zinc-blende aluminum arsenide, at 6 GPa | DFT (PBEsol) | hole effective mass (harmonic mean over directions) 0.255 m0 | polycrystalline shear modulus in the Voigt-Reuss-Hill approximation 39.35 GPa | Young's modulus (Voigt–Reuss–Hill average) 104.0 GPa | second-order elastic constant C11 130.5 GPa | second-order elastic constant C12 79.92 GPa; vs experiment: AlAs (F-43m) at ambient pressure: shear modulus 42.4 GPa, Young's modulus 116 GPa, C11 120.2 GPa; AlAs (zincblende, F-43m) at ambient pressure: C12 57 GPa (298 K)
ZnBeS2 (space group No. 115), -0.5% uniaxial strain along [100] | DFT (PBEsol) | hole effective mass (harmonic mean over directions) 0.431 m0 | polycrystalline shear modulus in the Voigt-Reuss-Hill approximation 46.68 GPa | Young's modulus (Voigt–Reuss–Hill average) 119.2 GPa | E(ε) − E(0) 0.223 meV per atom | uniaxial normal stress (compression negative) -0.625 GPa
TiSi2C3 (space group No. 119), +3% biaxial strain in the (001) plane, other dimensions held | DFT (PBE) | hole effective mass (harmonic mean over directions) 0.750 m0 | E(ε) − E(0) 25.50 meV per atom | mean biaxial stress (tension positive) 11.66 GPa
β-cristobalite silicon dioxide (space group No. 122) | DFT (PBE) | hole effective mass (harmonic mean over directions) 3.271 m0